Crystal  Space group  System  Method  Electron affinity (EA) [eV]
rubidium chromium iodide (RbCrI3)  C2/c, No. 15  (001) surface plane, I-terminated, with Cr beneath, from the bulk band edges  r²SCAN+U+rVV10  4.84
magnesium palladium fluoride (Mg2PdF8)  C2/m, No. 12  (11-1) surface plane, F-terminated, with F beneath, from the bulk band edges  DFT-r2SCAN  7.83
Ca2N3P  Cmce, No. 64  (010) surface plane, Ca-terminated, with N beneath, from the bulk band edges  DFT-r2SCAN  -0.69
Bi2O6Se  Ccce, No. 68  (111) surface plane, O-terminated, with 2 Bi beneath, from the bulk band edges  DFT-r2SCAN  3.68